First-principles data

When a defect pair of In on the Hf site and a H interstitial defect in monoclinic hafnia in P2₁/c, monoclinic (energetically preferred configuration in each charge state) is calculated with HSEsol (remark: the supercell may bias an open shell's anisotropy; not checked against measurements), the dΔE_f/dε for (001) in-plane biaxial strain (positive in tension), q = +1, ε_F = 0 at the VBM is -88 meV/% and the first derivative of the defect formation energy with respect to tensile strain, [100] uniaxial stress, q = +1, Fermi level pinned at the top of the valence band is -9 meV/%.
We ran TASK on r2SCAN geometries on ZnO (P63mc) with V on 6.25% of the Zn sites (2.6×10²¹ cm⁻³) (periodic array of neutral dopants, at the undoped r2SCAN lattice, no spin-orbit coupling) (remark: the same calculation in HSE06 missed its lab check; dopant states pin the Fermi level, so the carrier count is an estimate) and found that its computed doping-induced band gap change between the host-like band edges is 0.011 eV.
We ran r2SCAN+rVV10 on the reaction Zn-O-H* + AlMe3 → Zn-O-AlMe2* + CH4 (next cycle's ligand exchange; following O-H* + ZnMe2 → O-ZnMe* + CH4 and then O-ZnMe* + H2O → O-Zn(OH)* + CH4; the grafted Zn is bonded to one O and one OH of the surface) on α-cristobalite SiO₂(101) at a hydroxyl coverage of 4.9 nm⁻² (one OH per silanol Si) (in-plane supercell area of 1.63 nm²) and found that its post-reaction bond distance R(Al-O) of the newly formed bond is 1.74 Å.
When a rutile cell of 16 TiO₂ formula units with substitution of 1 Sc for Ti and 1 Cl for O (lowest-energy configuration found, relaxed to zero stress, space group Cm, parent rutile axes with a ≤ b) is calculated with r2SCAN+rVV10 (remark: not checked against measurements; the rutile cell can't hold a distortion that may lower it), the a-axis lattice constant is 4.648 Å, the unit-cell dimension b is 4.648 Å, the lattice parameter c is 2.983 Å, the V_f.u. is 32.20 Å^3 and the largest cell-angle deviation Δθ_max from 90° is 2.3 deg.
We ran binary-encounter-Bethe (BEB) theory on G0W0 levels//ωB97X-D3(BJ) on gaseous SiMeF2 (name: difluoro(methyl)silicon) (remark: this method missed its lab check) and found that its peak value of the total electron ionisation cross-section Q_ion is 7.89 Å².
We ran r2SCAN on O_i at the Si-terminated core of the Lomer dislocation in silicon carbide in F-43m, cubic (Burgers vector 1/2⟨110⟩, line along ⟨110⟩, glide plane (001), core structure: 5/7 ring, one defect per 12.3 Å of line) (remark: the crystal between the cell's cores is strongly sheared) and found that its shortest bond length of O at the dislocation core in the 0 charge state is 1.61 Å, its Löwdin Q(O), core site, charge state 0 is -0.80 e, its distance r from the core center, most stable site, charge state 0 is 1.4 Å and its Voronoi excess volume, before segregation, of its most favourable core site at charge 0 is 3.2 %.
When interstitial F diffusion in RuTi in Pm-3m, cubic (F surrounded by 2 Ti and 3 Ru at the rate-determining saddle point for three-dimensional diffusion) is calculated with r2SCAN, the Bader charge on F is -0.82 e and the QTAIM atomic basin volume of F is 7.6 Å^3.
When polar orthorhombic (Pca21) ZrO2 with Ga on 12.5% of the cation sites and compensating vacancies on 3.12% of the O sites ((111) film at +2% biaxial strain, one quasi-random Zr28Ga4O62 cell, lowest unconstrained path found for polarization reversal in 32 formula units) is calculated with PBEsol (remark: not checked against measurements; the polar phase is strongly distorted), the polarization switching barrier is 54.2 meV per formula unit.